Calculated properties

We ran DFT-HSE06 on a defect pair of a substitutional Al impurity at the Ga site and a substitutional Mg impurity at the Ga site in beta-Ga₂O₃ [C2/m, monoclinic] (charge +1, spin 1, on the Ga site with 6 O at a mean 2.00 Å and the Ga site with 6 O at a mean 2.00 Å, about C1 symmetry, nucleus: Ga with 4 O at 1.81 to 1.92 Å, 1.92 Å from the atom with the most spin) and found that its nuclear quadrupole coupling constant (NQCC) of gallium-69 is 33.7 MHz, its asymmetry parameter η is 0.24, its atomic spin population (Voronoi partitioning) is -0.005 electrons, its PAW-sphere s spin population of the atom is -0.005 electrons, its atomic p spin population ρ_p (PAW sphere) is -0.010 electrons and its d contribution to the site's PAW-sphere spin magnetisation is 0.006 electrons.